Computed values

We ran LDA on Sc2InGaN4 in Pmm2 (+0.5% biaxial strain in the (001) plane) (remark: doubtful) and found that its orientationally averaged effective hole mass (harmonic average) is 0.603 m_0. When Sc2BiAlO6 in R3 is calculated with RPBE, the orientationally averaged effective hole mass (harmonic average) is 2.175 m_0. We ran r²SCAN on an isolated sheet of ordered W0.5Mo0.5Se2 (+1% in-plane biaxial strain) and found that its orientationally averaged effective hole mass (harmonic average) is 0.486 m_0, its strain energy is 2.747 meV atom⁻¹ and its average in-plane stress (tensile positive) is 1.446 N/m. When LuScSi2O7 in C2 (+3% biaxial strain in the (001) plane) is calculated with vdW-DF-cx (remark: doubtful), the orientationally averaged effective hole mass (harmonic average) is 2.071 m_0. When an isolated sheet of Bi2Te3 is calculated with revPBE (remark: doubtful), the orientationally averaged effective hole mass (harmonic average) is 0.538 m_0. We ran PBE on a sheet of MoWS4 (+4.5% uniaxial strain in its plane, at right angles to a shortest lattice vector) and found that its orientationally averaged effective hole mass (harmonic average) is 2.008 m_0, its strain energy is 21.50 meV atom⁻¹ and its uniaxial stress as force per unit width (positive for tension) is 5.149 N/m. When CaBi2SnO6 in R-3, #148 is calculated with AM05 (remark: doubtful), the orientationally averaged effective hole mass (harmonic average) is 4.787 m_0. We ran LDA on ordered GeS0.25Se0.75 in Pm, #6 (2 GPa) (remark: doubtful) and found that its orientationally averaged effective hole mass (harmonic average) is 0.433 m_0. When NaIn5S8 in F-43m, #216 is calculated with PBEsol (remark: doubtful), the orientationally averaged effective hole mass (harmonic average) is 1.112 m_0. We ran PBEsol on NaY2FeO6 in R-3, #148 (ε = +3% along [0001], all other strain components zero) and found that its orientationally averaged effective hole mass (harmonic average) is 3.813 m_0, its highest spin moment of any atom is 2.390 μB, its strain energy is 3.920 meV atom⁻¹ and its axial stress under uniaxial loading (tensile positive) is 3.989 GPa. When ordered Sr0.5Ca0.5TiO3 in P4/mmm, #123 (lattice parameters set to BaCaTi2O6 values) is calculated with LAK (remark: doubtful), the orientationally averaged effective hole mass (harmonic average) is 1.193 m_0. We ran PBE on GaAlO3 in R32 (remark: doubtful) and found that its orientationally averaged effective hole mass (harmonic average) is 1.516 m_0. We ran GFN1-xTB (tight binding) on ordered Zr0.25Ti0.75O2 in P2, #3 (-1.6% axial strain in the [001] direction) and found that its orientationally averaged effective hole mass (harmonic average) is 1.316 m_0, its strain energy is 1.500 meV atom⁻¹ and its axial stress under uniaxial loading (tensile positive) is -3.139 GPa. We ran WC on In5AlP6 in P-4m2, #115 and found that its orientationally averaged effective hole mass (harmonic average) is 0.171 m_0. When CdSnBr6 in R3 is calculated with PBE+D3(BJ) (remark: doubtful), the orientationally averaged effective hole mass (harmonic average) is 1.352 m_0. We ran PBEsol on ordered Sn0.75Si0.25O2 in Immm, #71 (biaxially strained by +1.5% in the (001) plane) and found that its orientationally averaged effective hole mass (harmonic average) is 1.430 m_0, its strain energy is 7.221 meV atom⁻¹ and its mean in-plane stress (negative in compression) is 7.128 GPa.